First-principles data

rhombohedral RbIBr₂ (R3̄m), +1.2% uniaxial strain along [0001] by CHGNet 0.3.0+D3(BJ) (machine-learned potential) -> σ_uniaxial (tensile > 0) 0.044 GPa